DFT results

compound & space group & system & observed & functional & remark & result \\
\hline
cuprite-type argentous oxide & - & - & - & PBEsol & doubtful & elastic stiffness c11 88.71 GPa; elastic stiffness c12 86.95 GPa \\
2H-WS2 & P63/mmc & at 0.5 GPa & - & GFN1-xTB (tight binding) & - & H − H(R3m) 1.55 meV/atom \\
CsGaOTe & Pmm2, orthorhombic & - & - & PBE & - & electronic density of states near the Fermi level (within about 0.2 eV) 0.187 states/eV per atom; average band velocity magnitude at E$_{F}$ 9.077 10⁵ m/s \\
Ca2Hg3Ge & R-3m & +2% uniaxial strain along [11-20] & - & PBEsol & - & electronic density of states near the Fermi level (within about 0.2 eV) 0.466 states/eV per atom; strain energy E$_{s}$ 3.113 meV/atom; uniaxial stress σ (positive in tension) 1.892 GPa \\
Hf$_{2}$SiGeTe$_{8}$ & Pmmm, orthorhombic & - & - & PET-OMat-S (machine-learned potential) & - & formation energy from the elements -0.21 eV/atom \\
Sn$_{4}$S$_{3}$Se$_{2}$Te$_{3}$ & Pm, monoclinic & uniaxial strain ε = -3.6% along [010] & - & r2SCAN & - & computed electronic band gap 0.00 eV \\
Fe$_{2}$Pt$_{3}$ & R$\bar{3}$m, rhombohedral & - & - & LDA & - & average volume per atom 13.4 Å³ per atom \\
GaAlPSb & P3m1 & - & - & PBE & - & formation energy from the elements -0.28 eV/atom \\
CoAg$_{2}$Cu$_{5}$ & P3m1, trigonal & uniaxial strain ε = -2.25% along [1$\bar{1}$00] & - & PET-OMat-S (machine-learned potential) & - & strain energy E$_{s}$ 2.439 meV/atom; uniaxial stress σ (positive in tension) -2.550 GPa \\
Mg$_{2}$Sn$_{3}$O$_{5}$ & R3m, rhombohedral & - & - & PBE & - & average volume per atom 16.6 Å³ per atom \\
cubic strontium titanium oxide & - & biaxially strained by +1.5% in the (001) plane, cell otherwise fixed & - & LDA & doubtful & direction-averaged hole mass m$_{h}$ (harmonic mean) 1.128 m₀ \\
CdZn$_{3}$Se$_{2}$Te$_{2}$ & Pm, monoclinic & -1.2% biaxial strain parallel to (001) & - & r2SCAN & - & lattice parameter a 5.892 Å; lattice constant b 4.176 Å; c-axis length 8.631 Å; density 5.643 g cm⁻³; mean NN distance 2.527 Å; shortest Te–X distance (X in the first shell) 2.608 Å \\
Li$_{2}$MnV$_{3}$O$_{8}$ & R3m, rhombohedral & ε = -1.5% along [0001], all other strain components zero & - & PBE & - & computed electronic band gap 0.24 eV \\
CuGaW$_{2}$O$_{8}$ & C2/c, monoclinic & +1% biaxial strain parallel to (100) & - & PET-MAD-S 1.6 (machine-learned potential) & - & strain energy E$_{s}$ 1.685 meV/atom; direction-averaged in-plane stress σ$_{ip}$ (positive for tension) 2.463 GPa \\
ordered CdSe$_{0.25}$Te$_{0.75}$ & P3m1, trigonal & -1% biaxial strain parallel to (0001) & - & PBE & without LO-TO splitting & highest Γ-point phonon frequency 175 1/cm \\
Cs$_{2}$MnS$_{2}$ & Ibam, orthorhombic & - & - & r²SCANh & - & maximum atom-resolved spin moment 4.423 μ_B \\
BaSr$_{2}$Nb$_{3}$O$_{9}$ & P$\bar{3}$m1, trigonal & - & - & SevenNet-0 (machine-learned potential) & - & min. optical phonon freq. at Γ (imag. as negative) 57.14 1/cm \\
rock-salt titanium monocarbide & - & - & density 4.92 g/cm³ (face centered cubic), a = 4.326 Å (polycrystal, neutron irradiated, 10^20 n/cm2, X-ray diffraction) & PBEsol & - & density 5.028 g cm⁻³; mean NN distance 2.146 Å; lattice parameter a 4.293 Å; avg. NN distance at the C site (6 neighbors) 2.146 Å \\
1T-hafnium disulphide & P$\bar{3}$m1, trigonal & -1% biaxial strain parallel to (0001) & - & LDA & - & computed minimum direct band gap 1.593 eV \\
NbTaCr$_{2}$N$_{2}$ & P4mm, tetragonal & - & - & PET-OMat-S (machine-learned potential) & - & average volume per atom 11.3 Å³ per atom \\
zinc-blende cadmium telluride & F$\bar{4}$3m, cubic & biaxially strained by +3% in the (111) plane, cell otherwise fixed & - & r2SCAN & - & min. optical phonon freq. at Γ (imag. as negative) 120.8 1/cm \\
YNi$_{2}$P$_{2}$C & I4/mmm, tetragonal & - & - & PBE & - & ρ$_{0λ}$ along c 12.29 10⁻¹⁶ Ω m² \\
B$_{2}$NAs & C2/m, monoclinic & - & - & GFN1-xTB (tight binding) & - & average volume per atom 10.2 Å³ per atom \\
LiMg$_{7}$ & P$\bar{6}$m2, hexagonal & - & - & PBE & - & electronic density of states near the Fermi level (within about 0.2 eV) 0.367 states/eV per atom \\
ordered Sc$_{0.75}$In$_{0.25}$N & C2/m, monoclinic & at a pressure of 6 GPa & - & PBE & - & average volume per atom 11.6 Å³ per atom \\
Zr3HfO8 & P-4m2 & +0.75% biaxial strain in the (001) plane & - & MACE-MPA-0 (machine-learned potential) & - & min. optical phonon freq. at Γ (imag. as negative) -40.30 1/cm \\
In$_{2}$GaFeTe$_{6}$ & P$\bar{6}$m2, hexagonal & - & - & PBE & - & computed electronic band gap 0.00 eV \\
cubic rhenium trioxide & - & +1.5% biaxial strain parallel to (110) & - & TPSS & doubtful & electronic density of states near the Fermi level (within about 0.2 eV) 0.232 states/eV per atom \\
K$_{2}$TaAsO$_{6}$ & Fm$\bar{3}$m, cubic & - & - & PET-OMAD-S (machine-learned potential) & - & speed of sound (longitudinal, polycrystalline) 7.666 km s⁻¹; v$_{t}$ (polycrystal) 4.650 km s⁻¹; θ$_{D}$ from the mean sound velocity 677.3 K \\
LuGaO3 & P63/mmc & -2.4% biaxial strain in the (11-20) plane, other dimensions held & - & HSE06@PBE & - & computed minimum direct band gap 4.904 eV \\
RuCo$_{3}$Si$_{8}$ & C2/m, monoclinic & - & - & GFN1-xTB (tight binding) & without LO-TO splitting & highest Γ-point phonon frequency 415 1/cm \\
rock-salt GeC & Fm-3m & +3% biaxial strain in the (001) plane, other dimensions held & - & LDA & - & electronic density of states near the Fermi level (within about 0.2 eV) 0.460 states/eV per atom; average band velocity magnitude at E$_{F}$ 6.974 10⁵ m/s; strain energy E$_{s}$ 23.44 meV/atom; direction-averaged in-plane stress σ$_{ip}$ (positive for tension) 11.67 GPa \\